According to DFT (r2SCAN), interfacial Al in the Ir(111)/N-TaN(0001) coincidence interface (N-terminated TaN, WC structure type) (one impurity atom per 1.02 nm², near-coincidence match of 16:13 surface cells, in-plane rotation 13.9°, misfit accommodated by straining TaN 2.7% and 2.7%) (remark: not checked against measurements; an idealized interface, with no sites tried inside the TaN; the fracture surfaces are metastable) has a solute free-surface segregation energy, Ir fracture surface vs bulk Ir substitutional site (negative if favourable) of -0.63 eV. According to DFT (r2SCAN), Mg at the coincidence interface between Ir(111) and bcc Ta(110) (area per solute 0.77 nm², surface cell ratio 6:5, relative rotation 19.5°, residual Ta strain 0.8% / -1.3%) (remark: not checked against measurements; an idealized interface, with no sites tried inside the Ta; the conductor would break within itself first) has an E_seg^FS (solute on the Ta fracture surface vs. substitutional in bulk Ir, negative if bound) of 0.40 eV. At the DFT (r2SCAN) level, P at the coherent interface of Ir(111) with Ru(0001) (one solute atom per 0.77 nm², matched at 1:1 surface cells, rotated by 0°, Ru strained by 0.5% and 0.5%) (remark: not checked against measurements; an idealized interface, with no sites tried inside the Ru; the conductor would break within itself first) shows a solute free-surface segregation energy, Ir fracture surface vs bulk Ir substitutional site (negative if favourable) of -3.57 eV.